Computed values

Crystal	Space group	System	Theory	Remark	Result
Y₂O₃ glass	-	reaction Y-O + NH3 → Y-NH2 + H-O of one molecule with one Y-O bond, one bond selected for low E_TS, r = 2.19 Å, CN(attacked Y) = 6 O, CN(leaving O) = 3 Y, θ(Y–O–Y) = 113° and 124° relative to the bond	r2SCAN on r2SCAN+rVV10 geometries	barely checked against measurements; a learned potential made the glass; other bonds change too; probably about 0.2 eV too low, to judge by coupled cluster on molecules; the search is unsure in glasses with a metal; the attacked bond doesn't fully break	activation barrier (from the molecule's lowest state beside the bond) 0.25 eV
clean AlN(101̄0) surface with an adsorbed Re_6 cluster	-	energetically best arrangement flat on the substrate	r2SCAN+rVV10	the flat form isn't level	shortest Re-Re distance within the cluster 2.24 Å; shortest distance to a surface N atom 1.96 Å; net Bader charge on the cluster -0.37 e; net Hirshfeld spin moment on the cluster 4.1 μB; adhesion energy against the free cluster frozen in this shape (positive if bound) 13.52 eV
tantalum phosphide	I4₁md	unsupported Ø 2.05 nm nanowire with [100] axial orientation, made, 70 atoms per unit cell, composition Ta₃₅P₃₅, T = 300 K, transport along the wire axis	PBEsol on rescaled r2SCAN geometries	not checked against measurements; partly reconstructed from the ideal cut; the k-mesh may miscount a channel	ballistic conductance 8.70 G₀; ballistic conductance per cross-sectional area 0.206 ×10¹⁵ S/m²; ratio to the bulk's ballistic conductance per area 4.04; ratio to the bulk's conductivity (at the same constant relaxation time) 1.12; share of the ballistic conductance in the better-conducting spin channel 54 %
MgZn7Se8	F-43m	Ag on Zn's site, an ordered alloy, on the 4b site with 4 Se neighbours at a mean 2.47 Å	HSE06	a further charge may be stable	highest stable charge 0.00 e; lowest stable charge -1 e